DFT results

Task: estimate the PBE0-D3(BJ)//ωB97X-D3(BJ) result for the gas-phase dissociation Ir(C5Me5)(CO) → Ir(CO) + C5Me5 (remark: not checked against measurements; a ground state's spin is unsure).
Answer: bond dissociation energy at 0 K 3.30 eV

Q: What does HSE06 on r2SCAN geometries give for a Ga atom (neighbours O at 1.83, 1.90, 2.00 and 2.03 Å; nearest metal Ga at 2.74 Å; 1.71 Å from the defect) at an O vacancy (charge +1; the missing O was bonded to 3 Ga; nearest metals Ga at 1.7 Å, Ga at 1.7 Å, Ga at 1.8 Å, Ga at 3.7 Å and Ga at 3.7 Å) in a-Ga₂O₃ (remark: a learned potential made the glass; this form is never the stable one in HSE06)?
A: The net s spin on the atom (in its PAW sphere) is 0.059 electrons, the net p spin on the atom (in its PAW sphere) is 0.053 electrons and the net d spin on the atom (in its PAW sphere) is 0.016 electrons.

Q: What does harmonic transition-state theory on optB88-vdW//rev-vdW-DF2 give for the decomposition of adsorbed SiI₄ to adsorbed SiI₃ and adsorbed I on silicon-terminated TiSi(210) (indexed with b < c < a) (remark: the same calculation in rev-vdW-DF2 missed its lab check on barriers; an adsorbate has partly split; it probably has a faster way to split)?
A: The log10 of the forward rate constant in s⁻¹ (200 °C) is 11.6, the log10 of the forward rate constant in s⁻¹ (300 °C) is 11.7, the log10 of the forward rate constant in s⁻¹ (400 °C) is 11.8 and the log10 of the backward rate constant in s⁻¹ (300 °C, per site at unit coverages) is 8.9.

Q: What does ωB97M-V//ωB97X-D3(BJ) give for the gas-phase dissociative ionization e⁻ + AsH2(NMe2) → AsH(NMe2) + H⁺ + 2 e⁻ (remark: not checked against measurements)?
A: The thermochemical threshold energy at 0 K is 16.29 eV.

Task: estimate the HSE06 hybrid DFT result for free-standing puckered SnS ML with C at one S site (remark: such sites, shapes and spins missed their lab check).
Answer: net spin moment (charge 0) 0.0 μB, distance from the C atom to its nearest neighbour, S (charge 0) 1.82 Å, Bader charge of the C atom (charge 0) -1.19 e, net spin moment (charge -1) 1 μB, distance from the C atom to its nearest neighbour, Sn (charge -1) 2.18 Å and Bader charge of the C atom (charge -1) -1.48 e

Task: estimate the r2SCAN-D4//ωB97X-D3(BJ) result for the gas-phase dissociative electron attachment e⁻ + TiCpCl → TiCl + Cp⁻ (remark: not checked against measurements).
Answer: thermochemical threshold energy at 0 K 2.75 eV

Q: What does ωB97M-V//ωB97X-D3(BJ) give for gaseous CH2SO2OH (remark: not checked against measurements)?
A: The adiabatic electron affinity is 2.39 eV.

Task: estimate the RPBE//rev-vdW-DF2 result for the CHNH₂ adsorbate on the Si termination of hexagonal MoSi₂(10-11) (remark: the same calculation in rev-vdW-DF2 missed its lab check).
Answer: formation energy (against CH4(g), NH3(g) and H2(g)) 1.67 eV

Task: estimate the rev-vdW-DF2 result for an ordered monolayer of the phosphonic acid C4H11O3P (R-PO(OH)2 → RPO3H* + H*, R = butyl, H* on a surface anion) on bare (-111) surface of the monoclinic polymorph of ZrO₂ (4.51 × 10¹⁴ molecules/cm², 2 per cell) (remark: this kind of calculation missed its lab check; such changes were mostly too negative; a proton has passed between the heads, so the equation gives their average form).
Answer: change in work function on coating (the step in the vacuum level, with no band bending) -1.20 eV

Q: What does DFT (PBEsol) give for randomly placed Al atoms on Re sites in Al6Re [Cmcm] (6.1 per 100 lattice sites, or 43% of the Re sites) (remark: the perfect host distorts too)?
A: The density is 4.04 g/cm³ and the volume change from the perfect crystal with as many sites (uncertain by 0.5 points or more) is 2.3 %.

Task: estimate the rev-vdW-DF2 result for the band of the Si-C stretch of CH3 bonded to Si (mixed with the motion of the slab's own bonds; one mode per cell) at the reacting site after the step O-H* + SiMe3Cl → O-SiMe3* + HCl on amorphous SiO₂ with 4.1 OH/nm² (cell covering 1.5 square nanometres) (remark: such values missed their lab check in r2SCAN+rVV10; one small patch, and a learned potential made the glass; the product may have lower forms; less sure, as it couples to atoms that were held).
Answer: harmonic wavenumber 684 cm-1

Q: What does r2SCAN on r2SCAN+rVV10 geometries give for a free-standing (111) film of 5 cation layers cut from non-polar orthorhombic (Pbcn) HfO2 (indexed on a 4.9 × 5.7 × 5.2 Å cell, at +1.5% biaxial strain, bare) (remark: not checked against measurements)?
A: The surface energy (mean of both faces, relative to the equally strained crystal) is 1.48 J/m2, the energy relative to the bulk monoclinic (P21/c) phase without strain is 562.8 meV per cation, the energy of the equally strained crystal that it was cut from relative to the bulk monoclinic (P21/c) phase without strain is 104.5 meV per cation and the magnitude of the difference between its faces' vacuum levels is 0.00 eV.

Q: What does HSE06 hybrid DFT give for an O vacancy near the interface of amorphous HfO2 on amorphous InGaZnO4 (0.0 Å into the amorphous HfO2 from interface 1, at a site bonded to 2 Hf + 1 In + 1 Zn) (remark: one site in one model; one charge is only metastable; includes a wider rearrangement of the stack; not converged with the cell's size; a lower structure may be missing; this method missed its lab check; includes rebonding)?
A: The vertical level above valence band of amorphous InGaZnO4 (charge +1 to +2) is 1.85 eV, the relaxation energy after the vertical transition (charge +1 to +2) is 2.28 eV and the mass-weighted displacement ΔQ between the charge states (+2/+1) is 17.6 amu^½ Å.

Task: estimate the rev-vdW-DF2 result for the conversion of surface-bound O₂ to 2 O adatoms on the Ru(0001) facet with an EtCp surface density of 1.9 per nm² (1.59 nm² of surface per periodic cell) (remark: not checked against measurements; an adsorbed state may be short-lived).
Answer: reaction energy (each species adsorbed separately) -3.35 eV

Q: What does ωB97M-V/SMD//B3LYP-D4 give for the reaction of H₂O₂ with GeCl(OH)₂–OGeH₃ (model compound for GeO₂) in water that cleaves the Ge–O linkage but not the reagent's O–O bond (associative pathway, 3 additional explicit waters, etchant concentration 1 mol/L) (remark: this method missed its lab check; the change with temperature is unreliable)?
A: The Gibbs energy barrier at 80 °C (largest rise from the reactants or any minimum reached first) is 59.1 kJ/mol and the log10 of the Eyring rate per bond in s⁻¹ (80 °C, 1 mol/L of etchant) is 4.1.

Task: estimate the r2SCAN on HSE06 geometries result for Si on Al's site in alpha-Al2O3 [R-3c] (charge 0, spin 1/2, about C3 symmetry, nucleus: Al with 6 O at 1.80 to 1.98 Å, 3.7 Å from the atom with the most spin, mean of 3 alike) (remark: this charge is never the stable one).
Answer: quadrupole coupling eQVzz/h of ²⁷Al -4.44 MHz and net spin on the atom (in its Voronoi cell) 0.004 electrons

Q: What does r2SCAN+rVV10 with HSE06 band edges give for Si substituting for O (SiO) in romarchite (tin monoxide) (atoms exchanged with reservoirs of the pure elements) (remark: an unsure finite-size correction; not checked against measurements)?
A: The formation energy with Fermi level in mid gap is 6.81 eV and the most stable charge with Fermi level in mid gap is 0.00 e.

Task: estimate the HISS result for regular Zn-O bond near the a-Al₂O₃/a-InGa₃Zn₂O₈ interface (1.6 Å into the amorphous InGa3Zn2O8 from interface 1, total charge 0, reaction: Zn-O + H2 → Zn-H + H-O) (remark: one path at one site in one model; not checked against measurements).
Answer: forward barrier 0.49 eV, reverse barrier 0.33 eV and reaction energy (final less initial state) 0.16 eV

Task: estimate the rev-vdW-DF2 result for a 5-layer stack of InSe in AbbA CaaC AbbA CaaC AbbA stacking (bottom-up stacking notation, uppercase anions) (remark: not checked against measurements).
Answer: spacing between the facing atomic planes of layers 1 and 2 (from the bottom) 3.012 Å, spacing between the facing atomic planes of layers 2 and 3 (from the bottom) 3.008 Å, spacing between the facing atomic planes of layers 3 and 4 (from the bottom) 3.008 Å and spacing between the facing atomic planes of layers 4 and 5 (from the bottom) 3.012 Å

Q: What does HSE06-D3//r2SCAN+rVV10 give for N adsorption on bare α-MoO₃(010) (coverage 0.77 per nm², reacted: NO (with O from the surface, on Mo)) (remark: not checked against measurements; other products may be lower)?
A: The reactive adsorption energy from the gas (negative if exothermic) is -2.90 eV.

Q: What does scalar-relativistic r2SCAN give for an isolated La⁰–Tl⁰ atom pair (lowest state found, positive when the dipole vector (− to +) points toward Tl)?
A: The dipole moment (2.6 Å apart) is -2.95 D and the dipole moment (2.8 Å apart) is -3.28 D.

Task: estimate the PBE0-D3(BJ) on r2SCAN+rVV10 geometries result for the reaction Na-O + H2O → Na-OH + H-O of one molecule with one Na-O bond in amorphous Na2Si2O5 (mean over 3 typical bonds) (remark: barely checked against measurements; a learned potential made the glass; probably about 0.2 eV too low, to judge by coupled cluster on molecules; the search is unsure in glasses with a metal; many such bonds gave no path; at some sites the attacked bond doesn't fully break).
Answer: transition-state energy (relative to the free gas and the empty glass) 0.58 eV

Task: estimate the r2SCAN ΔSCF on r2SCAN+rVV10 geometries result for a surface Zn atom (bonded to 3 O, and to Br of the adsorbate; 1.4 Å below the adsorbate-free surface's top heavy atom; one of 2 alike) beside reacted HBr (split into Br (on Zn) and H (on O)) on hydroxyl-terminated wurtzite ZnO(0001) with bridging OH at a surface density of 5.6 nm⁻² (adsorbate coverage of 0.92 per nm²) (remark: its lab check passed, but had no case like this; the slab has an unscreened polarization field; other products may be lower).
Answer: final-state (screening) part of the Zn 2p3/2 shift (relative to the substrate's own line) 0.02 eV

Q: What does ωB97M-V//ωB97X-D3(BJ) give for the gas-phase dissociation CH2(SiMe3)2 → (CH3)2SiCH2Si(CH3)3 + CH3 (parent molecule: bis(trimethylsilyl)methane) (remark: not checked against measurements)?
A: The bond dissociation energy at 0 K is 4.01 eV.

Task: estimate the r2SCAN+rVV10 result for ethanethiol adsorbed on clean Co(0001) (not dissociated, surface concentration 1.19E14 cm-2) (remark: at best metastable, as a reacted form is lower in r2SCAN+rVV10).
Answer: shortest bond from adsorbate S to surface Co 2.19 Å, largest change in S-C bond length on adsorption 0.018 Å and largest change in S-H bond length on adsorption 0.018 Å

Q: What does HSE06 on r2SCAN+rVV10 geometries give for Be-doped orthorhombic Pbcn HfO₂ with 6.25% of cation sites doped and charge-compensating O vacancies on 3.12% of O sites (fully relaxed, single Hf₃₀Be₂O₆₂ SQS) (remark: not checked against measurements)?
A: The energy relative to the polar Pca21 phase is 8.1 meV per formula unit.

Q: What does r2SCAN+rVV10 give for the reaction SiH4(g) → SiH3* + H* (dissociative adsorption; SiH3 goes to the C atom and H to the Si atom) at the two atoms of one dimer (bare Si and bare C) on clean Si(001)-2×1 (2.36 nm² cell) (remark: not checked against measurements)?
A: The adsorption energy before reaction (negative if bound) is -0.31 eV and the reaction energy (from the separated reactants to the product) is -2.21 eV.

Q: What does rev-vdW-DF2 give for SiH₄* → SiH₃* + H* on Mo(110) already carrying 5.3 × 10¹⁴ Cl adatoms/cm² (1.12 nm² of surface per periodic cell) (remark: not checked against measurements; the layer rearranges into a higher form than its reference, and a lower one may exist; it may split as it lands)?
A: The reaction energy (each species adsorbed separately) is -0.51 eV.

Q: What does ωB97M-V//ωB97X-D3(BJ) give for the gas-phase dissociative ionization e⁻ + SnF4(CO) → SnF3(CO) + F⁺ + 2 e⁻ (remark: not checked against measurements)?
A: The thermochemical threshold energy at 0 K is 22.07 eV.

Q: What does r2SCAN+rVV10 give for tetrakis(dimethylamido)hafnium adsorbed on a full inhibitor layer of trimethoxy(propyl)silane (bound by Si(nPr)(OMe)3 + H* → SiC5H13O2* + CH4O; 2.0 per nm²), less one molecule per cell, on amorphous WO₃ with an OH density of 4.1 nm⁻², as a model of native W oxide (cell footprint 1.46 nm²) (remark: one patch of a glass that a learned potential made)?
A: The shortest distance from the molecule's H to the surface's O is 2.30 Å, the height of the precursor's Hf above the undisturbed layer's top heavy atom is 0.3 Å and the net Bader charge of the adsorbed molecule is 0.16 e.

Q: What does r2SCAN-D4//ωB97X-D3(BJ) give for the gas-phase dissociative electron attachment e⁻ + As(SiMe3)Cl2 → As(SiMe3)Cl⁻ + Cl (remark: not checked against measurements)?
A: The thermochemical threshold energy at 0 K is 1.57 eV.

Q: What does r2SCAN-D4//ωB97X-D3(BJ) give for the gas-phase DEA reaction e⁻ + GaF → Ga⁻ + F (remark: not checked against measurements; an atom's spin-orbit lowering may be too small)?
A: The thermochemical threshold energy at 0 K is 5.57 eV.